## Co3GaAl2 (space group P4/mmm, tetragonal)
r²SCAN results
average net Bader charge per Co atom: -1.43 e
average net Bader charge per Ga atom: 0.26 e
average net Bader charge per Al atom: 2.02 e

## K2Os3O5Cl7 (space group C2/c, monoclinic)
r²SCAN results
cohesive energy with SOC: 4.08 eV per atom

## ZrTaMo2 (space group Imm2, orthorhombic)
r²SCAN results
zz component of the Zr electric-field-gradient tensor in its principal axis system: 3.65 ×10²¹ V/m²
EFG asymmetry parameter η at the Zr site: 0.40
absolute value of the nuclear quadrupole coupling constant of zirconium: 15.5 MHz
highest NQR transition frequency for Zr: 4.53 MHz
zz component of the Ta electric-field-gradient tensor in its principal axis system: 7.54 ×10²¹ V/m²
EFG asymmetry parameter η at the Ta site: 0.52

## LaGdCu2O2Se2 (space group P4mm, tetragonal)
r²SCAN results
absolute value of the nuclear quadrupole coupling constant of gadolinium: 509 MHz
highest NQR transition frequency for Gd: 255 MHz
zz component of the Cu electric-field-gradient tensor in its principal axis system: 0.59 ×10²¹ V/m²
EFG asymmetry parameter η at the Cu site: 0.46
absolute value of the nuclear quadrupole coupling constant of copper: 3.14 MHz
highest NQR transition frequency for Cu: 1.62 MHz

## Ba2Sr (space group I4/mmm)
r²SCAN results
formation enthalpy: -0.02 eV per atom

## Th3Co3Sb4 (space group I-43d, cubic)
r²SCAN results
5s orbital population per Sb atom (occupied states): 1.5
occupied Sb 5s band center relative to the Fermi level: -9.60 eV
5p orbital population per Sb atom (occupied states): 3.5
occupied Sb 5p band center relative to the Fermi level: -2.99 eV

## RaAsF (space group Cmcm)
HSE06 results
calculated bandgap energy: 0.00 eV

## V3PdN (space group Pm-3m)
r²SCAN results
closest V–N contact distance: 1.97 Å
closest V–Pd contact distance: 2.79 Å

## Bi2MgSe4 (space group R-3m, rhombohedral)
r2SCAN+rVV10 results
formation enthalpy: -0.72 eV per atom

## cubic dithallium dicadmium sulfate
r²SCAN results
density ρ: 5.43 g/cm3

## WFe14Si (space group Cmmm, orthorhombic)
r²SCAN results
nearest-neighbour Fe–Fe distance: 2.45 Å
closest Fe–Si contact distance: 2.49 Å
closest W–Fe contact distance: 2.49 Å

## K2ReI2Cl4 (space group I4/mmm, tetragonal)
r2SCAN+rVV10 results
in-plane (ab) electron effective mass: 6.3 m_e
effective electron mass in the c direction: 5.1 m_e